Fe$_3$Co$_3$Cu$_4$ in P3m1, #156
functional: MACE-MPA-0 (machine-learned potential)
incompressibility: 130 GPa

ordered K0.25Rb0.75LiTe in No. 107, biaxial ε∥ = -1.5%, (001) plane
functional: LDA
harmonic average of the effective mass of holes over crystal directions: 0.671 mₑ

LiMgPtSb in F-43m
functional: LDA (VWN)
density of states within about 0.2 eV of the Fermi energy: 0.130 states/eV per atom

MgY$_2$Se$_4$ in I-4, #82, in the MgIn$_2$Se$_4$ lattice
functional: PBEsol0
calculated bandgap energy: 3.63 eV

CaCdOS in P6$_3$mc, #186, uniaxially strained by +1.5% along [0001]
functional: HSE06
a-axis length: 3.834 Å
cell length c: 12.49 Å
ρ: 4.187 g/cm3
mean distance to the closest neighbouring atom: 2.291 Å
shortest bond length from Ca to its first coordination sphere: 2.340 Å
distance from calcium to the furthest atom in its first coordination sphere: 2.340 Å

W$_3$CrB$_4$ in Imm2, #44, uniaxially strained by +1.5% along [100]
functional: PBEsol
average volume per atom: 9.9 Å³/atom

KS in P-62m, #189
functional: optB88-vdW
calculated bandgap energy: 1.25 eV

Co$_5$PtCu in I4mm, #107
functional: PET-OMat-S (machine-learned potential)
lowest q = 0 optical phonon frequency ν$_{opt}$ (minus sign if imaginary): 77.46 1/cm

Sc$_2$FeCo$_3$ in R-3m, #166
functional: TASK
density of states within about 0.2 eV of the Fermi energy: 0.644 states/eV per atom
near-E$_F$ spin polarization: -59.67 %
maximum atom-resolved spin moment: 2.637 μ_B

Pd$_5$PtC$_2$ in C2, #5
functional: HSE03
average volume per atom: 13.1 Å³/atom

CdCoF$_5$ in Immm, #71, ferromagnetic (001) planes stacked antiferromagnetically
functional: HSE06
magnetization M: 0.00 Bohr magnetons per atom

TiSiC$_2$ in P6$_3$mc, #186
functional: GW (G₀W₀@PBE)
calculated bandgap energy: 1.65 eV

TiN in P6$_3$/mmc, #194
functional: PBEsol+DMFT
largest local d moment surviving at long times in the paramagnet: 0.093 μ_B
max. d-shell μ$_{inst}$: 1.401 μ_B
effective mass enhancement: 1.189

W$_2$MoTe$_6$ in C2/m, #12
functional: rev-vdW-DF2
average volume per atom: 25.7 Å³/atom

GaAlN$_2$ in Cm, #8
functional: r²SCAN
calculated direct gap E$_g$,dir: 3.476 eV

InGa$_2$Sb$_3$As$_6$ in P3m1, #156
functional: r²SCAN
ρ: 4.984 g/cm3
mean distance to the closest neighbouring atom: 2.586 Å
a-axis length: 4.025 Å
cell length c: 25.38 Å
average nearest-neighbor distance at the 4-coordinate Sb site: 2.942 Å

NpP in P-6m2, #187
functional: PBEsol
magnetization M: 1.94 Bohr magnetons per atom

Sr$_2$CaGa$_2$As$_4$ in C2/m, #12, (001)-plane biaxial strain: -1.2%
functional: HSE06
calculated bandgap energy: 0.46 eV

Ir$_3$TiAl$_4$ in P2/m, #10, in the Ir$_3$CuAl$_4$ lattice
functional: LDA (VWN)
density of states within about 0.2 eV of the Fermi energy: 0.417 states/eV per atom

Y$_4$AuCd in P4/mmm, #123
functional: PBEsol
E$_{form}$: -0.37 eV per atom

AgAl$_4$ in R-3m, #166, uniaxially strained by -1.2% along [1-100]
functional: HISS
average volume per atom: 16.3 Å³/atom

Mg$_4$PdCu$_2$ in R-3m, #166
functional: HISS
density of states within about 0.2 eV of the Fermi energy: 0.312 states/eV per atom

Bi2Te3-type In$_2$Te$_3$
functional: LDA+SOC
density of states within about 0.2 eV of the Fermi energy: 0.333 states/eV per atom

La2NiAl4Ge2 in I4/mmm
functional: r²SCAN
calculated bandgap energy: 0.00 eV